Computed values

Task: estimate the WC result for Co2AlGa3 (Pn-3m).
Answer: D(E) averaged from about 0.4 eV below to about 0.4 eV above EF 0.614 states/eV per atom

Q: What does LAK give for Se-site S in YBiSe (P4/nmm) (25% S doping) (remark: doubtful: the k-mesh, or the interpolation on it, may be too coarse)?
A: The D(E) averaged from about 0.4 eV below to about 0.4 eV above EF is 0.203 states/eV per atom.